Computed values

1. ordered SnSi$_{1.5}$Ge$_{1.5}$C (space group C2), lead substituting for tin (Pb$_\text{Sn}$), 1/6 substitution: HSE (remark: doubtful: it includes the strain energy of another functional's geometry) substitutional energy 0.78 eV
2. MgLaPdAg (space group R3m), (11-20) surface, 7.0 Å film: HSE computed band gap 0.00 eV
3. beta-MoB2 (space group R-3m), N substituting for B (site 2 of 2), 1 in 16: r2SCAN+SOC DOS near E$_{F}$ (about ±0.4 eV) 0.335 states/eV per atom
4. Sc3GeTe2 (space group Fddd), (001) surface, 6.0 Å film: GGA-PBEsol DOS near E$_{F}$ (about ±0.2 eV) 0.637 states/eV per atom
5. GaRbCs$_{2}$F$_{6}$ (space group Fm$\bar{3}$m), neutral rubidium on the cesium site (Rb$_\text{Cs}$), pure-element reservoirs, 40-atom supercell: PBEsol+D3 (remark: doubtful: it includes the strain energy of another functional's geometry) formation energy E$_{f}$ 0.15 eV
6. Hf$_{2}$N$_{2}$Se (space group Immm), (100) face, 12.4 Å slab: HSE electron affinity 2.93 eV
7. Sn$_{3}$P$_{4}$ (space group R$\bar{3}$m), (11$\bar{2}$0) face, 6.1 Å slab: HSE DOS near E$_{F}$ (about ±0.2 eV) 0.198 states/eV per atom
8. ordered KTa$_{0.5}$Nb$_{0.5}$O$_{3}$ (space group Cm): r²SCAN computed largest energy gap near the Fermi level 2.609 eV, computed E$_{gap}$ (HOMO-LUMO) 2.609 eV [lab value: KTa0.5Nb0.5O3 (alloy): band gap = 3.6 eV]
9. CuAg (space group P4/mmm), (110) face, 4.1 Å slab: GGA-PBEsol (remark: doubtful) E$_{vac}$ − E$_{F}$ 4.61 eV
10. PtSSe (space group R$\bar{3}$m), iodine substituting for selenium (I$_\text{Se}$), 1/8 substitution: r2SCAN+D3(BJ) (remark: doubtful) cell parameter along the c axis 32.08 Å
11. ScTeI (space group P3m1), free-standing 2D crystal, N = 4 layers: vdW-DF3-opt2 (remark: doubtful) electron affinity 3.93 eV
12. La$_{2}$Sr (space group I4/mmm), (110) face, 13.2 Å slab: WC computed band gap 0.00 eV
13. TiNb$_{3}$C$_{2}$Ge$_{2}$ (space group P3m1), neutral interstitial titanium (Ti$_\text{i}$), pure-element reservoirs, 32-atom supercell: HSE (remark: doubtful: it includes the strain energy of another functional's geometry) formation energy E$_{f}$ 1.62 eV
14. Al$_{2}$VTi (space group P4/mmm), neutral aluminum monovacancy (v$_\text{Al}$), pure-element reservoirs, 36-atom supercell: rMS-RPBEl (remark: doubtful: it includes the strain energy of another functional's geometry) formation energy E$_{f}$ 3.00 eV
15. Ir$_{3}$Ru (space group Pm$\bar{3}$m), neutral iridium on the ruthenium site (Ir$_\text{Ru}$), 32-site supercell: HSE DOS near E$_{F}$ (about ±0.4 eV) 0.679 states/eV per atom
16. SnInSr$_{2}$ (space group P2$_{1}$/m), (100) face, 6.2 Å slab: r²SCAN mean nearest-neighbour distance 3.125 Å, vertical distance between the film's topmost and bottommost nuclei 4.038 Å, min. internuclear distance 2.923 Å
17. Ni$_{2}$Co$_{5}$Fe$_{7}$ (space group P4/mmm): r²SCAN (remark: doubtful) lattice constant a 2.832 Å, cell parameter along the c axis 19.99 Å
18. monoclinic VInO$_{4}$ (space group C2/m), lead substituting for indium (Pb$_\text{In}$) (site 1 of 2), 1/4 substitution: LDA total magnetic moment per cell 1 μB, largest single-site spin moment (m$_{max}$) 0.424 μB
19. Ir$_{2}$Sr$_{2}$Si (space group C2/c): GGA-PBEsol DOS near E$_{F}$ (about ±0.2 eV) 0.359 states/eV per atom
20. ordered In$_{0.5}$Ga$_{0.5}$P (space group Cm), (010) face, 10.0 Å slab: HSE electron affinity 3.99 eV
21. Co$_{4}$Zr$_{3}$Mg (space group C2/m): GGA-PBEsol DOS near E$_{F}$ (about ±0.4 eV) 0.709 states/eV per atom, spin polarisation near the Fermi level 10.21 %, largest single-site spin moment (m$_{max}$) 0.697 μB
22. InNaGe (space group F$\bar{4}$3m), neutral germanium monovacancy (V$_\text{Ge}$), 24-site supercell: HSE DOS near E$_{F}$ (about ±0.4 eV) 0.116 states/eV per atom
23. kesterite-type SnZnCu$_{2}$Se$_{4}$, boron substituting for tin (B$_\text{Sn}$), 1/4 substitution: r2SCAN+SOC (remark: doubtful: it includes the strain energy of another functional's geometry) substitutional energy 1.38 eV
24. SnHfS$_{3}$Te (space group P3m1), selenium substituting for sulfur (Se$_\text{S}$) (site 2 of 3), 1/12 substitution: r2SCAN+D3(BJ) (remark: doubtful) DOS near E$_{F}$ (about ±0.4 eV) 0.223 states/eV per atom
25. wurtzite-stannite ZnCu$_{2}$GeS$_{4}$ (space group Pmn2$_{1}$), indium substituting for germanium (In$_\text{Ge}$), 1/4 substitution: AM05 computed largest energy gap near the Fermi level 0.623 eV, computed E$_{gap}$ (HOMO-LUMO) 0.000 eV [lab value: undoped ZnCu2GeS4 (orthorhombic, Pmn21): band gap = 2.1 eV]
26. Mo$_{6}$Nb (space group R$\bar{3}$): MACE-MPA-0 (machine-learned potential) arithmetic mean of the Voigt and Reuss shear moduli 105.4 GPa, Hill-averaged Young's modulus 283.5 GPa, stiffness matrix element C11 437.2 GPa, stiffness matrix element C12 226.8 GPa, stiffness matrix element C13 251.4 GPa, stiffness matrix element C33 403.0 GPa
27. Al$_{4}$Ni$_{2}$TaTi (space group Pmm2): HSE12 DOS near E$_{F}$ (about ±0.4 eV) 0.360 states/eV per atom
28. Ce4Rh12Si (space group Im-3m): r2SCAN+rVV10 DOS near E$_{F}$ (about ±0.4 eV) 0.897 states/eV per atom
29. Mg2Ru2Sn, (100) film, about 10 Å thick (on the ordered crystal's own axes), with Cd for the outermost Mg: LDA total magnetic moment per atom 0.00 Bohr magnetons per atom
30. Al$_{2}$Au, (311)-oriented slab, approx. thickness 13 Å, Sn instead of the outermost Al: HISS+SOC DOS near E$_{F}$ (about ±0.2 eV) 0.311 states/eV per atom
31. WNb (space group Cmmm), (010) face, 4.5 Å slab: r²SCAN E$_{vac}$ − E$_{F}$ 4.61 eV
32. CuPdAu7 (space group P312): LDA (remark: doubtful: it includes the strain energy of another functional's geometry) ΔH$_{mix}$ relative to Pd$_{2}$Au$_{7}$ (P$\bar{3}$1m) and Cu$_{2}$Au$_{7}$ (P$\bar{3}$1m) -4.388 meV per atom